Simulation summary

formula; space group; case; method; remark; result
lanthanum- and titanium-doped Pca2_1 ZrO2 with the two dopants on 6.25% and 3.12% of the cation sites respectively and 1.56% of the O sites vacant for charge compensation; -; stress-free, one quasi-random Zr29La2TiO63 cell; LDA; not checked against measurements; mean optical dielectric constant 5.52
SrTiO3 (perovskite, 4 f.u. cell, 1 Zr in place of Ti); -; (111) film at -2% biaxial strain, space group P1, pseudocubic axes a ≤ b ≤ c; PBEsol; "not checked against measurements; for one orientation of the dopants; the cell is polar, so this may be a frozen ferroelectric's response; omits the quantum motion that keeps real SrTiO3 non-polar; includes local shifts around the defects"; ionic dipole moment per unit volume from formal charges 8.6 μC/cm2
hydroxylated rutile SnO2(110), with 4.7 terminal OH and 4.7 bridging OH per nm²; -; band of the bend of OH bonded to Sn (6 modes per cell), 1.3 nm² cell; r2SCAN+rVV10; not checked against measurements; out-of-plane IR intensity per cell 120 km/mol
thermal ALD of CoAl on Al/Co-terminated CoAl(110) from CoCp2, then AlCl3, then H2; -; doses: 10 Pa for 2 s then 100 Pa for 10 s then 100 Pa for 10 s, with 5 s purges; a mean-field microkinetic model on r2SCAN+rVV10//rev-vdW-DF2 (worse than guessing on published processes); "this model missed its lab check; the model has no sink for the precursor's carbon, so any that stays limits growth; the slab's lower magnetic state isn't used; self-limited growth, off the film's composition"; "net Al GPC at 400 °C 0.013 atoms/nm²; net Co GPC at 400 °C 2.0 atoms/nm²"
a free-standing (011) film of 8 cation layers cut from polar orthorhombic (Pca21) ZrO2; -; polar axis c, with 3 × (O replaced by 2 F) on each face per 38 Å² cell; LDA on r2SCAN+rVV10 geometries; "not checked against measurements; includes the effect of the field from its faces' net charge"; "surface excess energy per unit area, averaged over the top and bottom surfaces and referenced to the crystal and free HF and H2O at 0 K -0.698 J/m^2; E_form referenced to monoclinic P21/c bulk and free molecular HF and H2O at 0 K -165.9 meV per cation"
vapor-phase elimination of atomic Cl from ZrFCl3 to give ZrFCl2; -; -; CCSD(T)//ωB97X-D3(BJ); not checked against measurements; energy required to break the bond at T = 0 K 4.94 eV
w-ZnS:Cd with Cd at 25% of cation sites; -; stress-free, one quasi-random Zn36Cd12S48 cell; HSE06; not checked against measurements; "static relative permittivity ε_r normal to c at constant strain 8.31; c-axis static dielectric constant, strain-clamped 8.85; high-frequency relative permittivity ε_∞ perpendicular to c 5.10; ion-clamped dielectric constant parallel to c 5.18"
hydrogen-terminated 4H-SiC(0001) with one Si-H bond per top-layer Si atom; -; etch step (*C)3SiH + OH(g) → (*C)3Si• + H2O(g) (OH• taking H), 0.98 nm² cell; HSE06-D3(BJ)//r2SCAN+rVV10; "not checked against measurements; on the hexagonally stacked one of this polytype's two terraces"; "ΔE_rxn with reactants and products at infinite separation -1.29 eV; reaction energy ΔE_r (free reactants to adsorbed products, desorption excluded) -1.46 eV; energy required to desorb the volatile reaction product 0.17 eV"
fluorine-doped β-Ga2O3 (C2/m) at a doping level of 9.5×10²⁰ cm⁻³ (1.67% of the oxygen sites); -; periodic array of neutral dopants, site beside 3 Ga (1 of them tetrahedral), at the undoped r2SCAN lattice, site symmetry m, no spin-orbit coupling; TASK on r2SCAN geometries; "the same calculation in HSE06 missed its lab check; another form is close in energy, and other methods may prefer it"; "optical bandgap increase with E_F raised rigidly in the undoped host bands to give the same electron count 0.982 eV; rigid-band electron optical effective mass of the undoped host at equal carrier density 0.438 m_e; unscreened plasma frequency ħω_p (rigid-band model of the undoped host, same electron density) 1.73 eV"
cubic intermetallic LiPtIn2; Fm-3m, #225; r2SCAN structure; LAK + Boltzmann transport with a constant mean free path; not checked against measurements; "transverse ordinary magnetoresistance Δρ/ρ_0 (three-axis mean, B × mean free path = 100 T·nm) 1.1 %; transverse ordinary magnetoresistance Δρ/ρ_0 (three-axis mean, B × mean free path = 1000 T·nm) 24 %; orbital Δρ/ρ (B ∥ I, three-axis average, Bℓ = 100 T nm) 0.68 %; orbital Δρ/ρ (B ∥ I, three-axis average, Bℓ = 1000 T nm) 18 %"
a-Ga-Zn-O (cation ratio Ga:Zn = 1:1); -; "Zn atom (neighbours O at 1.95, 2.00, 2.06 and 2.23 Å; nearest metal Zn at 2.73 Å; 1.96 Å from the defect) at an O vacancy (charge +1; the missing O was bonded to 1 Ga and 2 Zn; nearest metals Zn at 1.6 Å, Zn at 2.0 Å, Ga at 2.8 Å, Ga at 3.2 Å and Ga at 3.4 Å)"; r2SCAN; "not checked against measurements; a learned potential made the glass; the isotropic part lacks core polarization; this form is never the stable one in HSE06"; "zinc-67 isotropic hyperfine constant 113 MHz; ⁶⁷Zn hyperfine coupling A_xx (smallest-magnitude principal value) 105 MHz; intermediate-magnitude principal component of the zinc-67 hyperfine interaction 106 MHz; largest-magnitude principal value of the ⁶⁷Zn hyperfine tensor 127 MHz"
amorphous InGaZnO4 of low density (5.24 g/cm³); -; "Zn atom (bonded to 4 O; to 5 O without the defect; 3.73 Å from the defect) at an O vacancy holding two H (charge +2; as one H on metal and a hydroxyl; the missing O was bonded to 2 In and 1 Ga; nearest metals Ga at 1.8 Å, In at 2.3 Å, In at 2.4 Å, Ga at 3.2 Å and In at 3.4 Å)"; LAK on r2SCAN geometries; "such values missed their lab check; a learned potential made the glass"; ⁶⁷Zn quadrupolar coupling constant C_Q 17.0 MHz
the aqueous cleavage of the Si-O bond of Si(CH2SiH3)(OH)2-OSiH3 (a cluster model of a low-k film or a silane's monolayer) by acid hydrolysis with H3O⁺; -; 3 further explicit waters, etchant at 1 mol/L, associative path; PBE0-D3(BJ)/SMD//B3LYP-D4; "this method missed its lab check; the change with temperature is unreliable; probably too high, as the hydronium must stay beside the bond"; "log10 of the reaction rate per bond in 1/s from the Eyring equation at 80 °C with 1 M etchant -3.6; log10 of the reaction rate per bond in 1/s from the Eyring equation at 160 °C with 1 M etchant -2.4"
the reaction Cu(cod)* → Cu(cyclo[CCH2CH2CHCHCH2CH2CH])* + H* on Al-terminated θ-CuAl2(001); -; cod: 1,5-cyclooctadiene; rev-vdW-DF2; -; "TS C···H distance (bond cleavage) 1.87 Å; imaginary frequency of the transition state (magnitude, rigid slab) 707 cm⁻¹; net adsorbate charge at the transition state from Bader analysis -2.29 e; ZPE difference between transition state and initial state -0.17 eV"
HfBr4 adsorbed on bare β-Mo2N(001); -; coverage 0.69 per nm², intact; r2SCAN+rVV10; the surface is metastable, as it has a lower form; "surface deformation energy 0.58 eV; energy cost of distorting the adsorbate from its free geometry to its adsorbed geometry 2.95 eV; interaction energy of the strained adsorbate and surface in the distortion/interaction analysis -7.88 eV; non-local van der Waals contribution to the adsorption energy -0.93 eV; change in zero-point energy upon adsorption 0.02 eV; maximum adsorbate vibrational wavenumber (harmonic approximation) 218 cm⁻¹"
m-hafnium oxide; -; point defect Se_O, on the O site with 3 Hf neighbours at a mean 2.08 Å, net spin 1 μB at charge +1 and 0 μB at charge 0; HISS; "it has rearranged away from the named sites; one charge is never the lowest (negative U); the host also self-traps holes; such values missed their lab check"; "vertical emission energy for radiative hole capture at charge state 0 1.37 eV; vertical hole photoionization energy of the defect in charge state +1 3.83 eV"
bare W(110); -; "reaction HfI4 → HfI3* + I* at a full inhibitor layer of trimethoxy(propyl)silane (bound by Si(nPr)(OMe)3 → SiC5H13O2* + CH2O* + ½ H2; 2.0 per nm²), less one molecule per cell,, 1.48 nm² cell"; r2SCAN+rVV10; the reference layer relaxed to a lower form; "reacting Hf–I bond distance at the saddle point 4.39 Å; reacting Hf–W bond distance at the saddle point 2.71 Å; reacting I–W bond distance at the saddle point 2.78 Å"
otherwise hydrogen-terminated Si(110) surface; -; reaction F* + H* → HF(g) (recombinative desorption) at two bonded surface atoms (Ge-F and Ge-H), 1.25 nm² cell; r2SCAN+rVV10; -; "change in activation barrier due to zero-point energy -0.08 eV; zero-point vibrational energy (ZPVE) correction to the reaction energy for forming the separated products -0.02 eV"
Mg-doped tetragonal (P42/nmc) HfO2 with Mg on 3.12% of cation sites and compensating vacancies on 1.56% of O sites; -; clamped to the polar phase's (001) plane at 0% biaxial strain, in its own lowest orientation, one quasi-random Hf31MgO63 cell; r2SCAN+rVV10; "not checked against measurements; the tetragonal cell is distorted, and is tetragonal only on average"; "shortest cell edge in the pseudocubic setting 5.015 Å; median of the three pseudocubic lattice parameters 5.078 Å; maximum pseudocubic lattice parameter 5.223 Å"
aqueous cleavage of the Si-O bond of Si(CH3)3-OSi(OH)3 (a cluster model of a silylated oxide or low-k film) by HCl; -; 3 further explicit waters, etchant at 1 mol/L, its parts already together, direct path with no adduct; ωB97M-V/SMD//B3LYP-D4; this method missed its lab check; "maximum Gibbs energy rise from the reactants or any minimum to a later transition state at 25 °C 95.7 kJ/mol; log10 of the Eyring rate constant per bond (s⁻¹) at 25 °C and 1 M preassociated etchant -4.0"
beta-gallium oxide; -; point defect Zr_Ga, octahedral Ga site, charge +1; PBEsol; -; "on-site spring constant k_min of zirconium in the most compliant direction 18.0 eV/Å²; on-site force constant of Zr along the intermediate principal axis 23.3 eV/Å²; on-site force constant of Zr along the stiffest direction 27.9 eV/Å²"
Cl on S's site beside a vacancy of S in the same plane in free-standing monolayer 2H-WS2; -; -; r2SCAN+rVV10+SOC; such values missed their lab check; "ε(0/+) − E_v 0.55 eV; E_c − ε(0/+) 1.16 eV; (+1/0) charge transition level relative to the vacuum level -5.17 eV; ε(−/0) − E_v 1.59 eV; E_c − ε(−/0) 0.12 eV; (0/-1) charge transition level relative to the vacuum level -4.13 eV"
hexagonal TaN (tantalum nitride); P-6m2, #187; WC-type structure, in shear on (11-22) along [11-2-3], other stresses relaxed; RPBE; not checked against measurements; critical engineering shear strain at the stress peak 24.5 %
cubic NiSi2 (nickel disilicide); Fm-3m, #225; 0.2 at.% excess Ni; r2SCAN + transition-state theory with r2SCAN vibrations; "this method missed its lab check on diffusion in compounds; which defect holds an off-stoichiometry is unsure; leaves out a mechanism that could be faster"; "activation energy for net-transport (not tracer) diffusion of Ni at 300 °C 1.88 eV; log10 of the mass-transport (non-tracer) diffusion coefficient of Ni in cm²/s at 100 °C -31.2; log10 of the mass-transport (non-tracer) diffusion coefficient of Ni in cm²/s at 300 °C -22.3; log10 of the mass-transport (non-tracer) diffusion coefficient of Ni in cm²/s at 400 °C -19.9; Arrhenius prefactor of the net-transport (non-tracer) diffusivity of Ni 1e-06 cm²/s; diffusion activation volume of Ni, net mass transport rather than tracer 0.94 atomic volumes"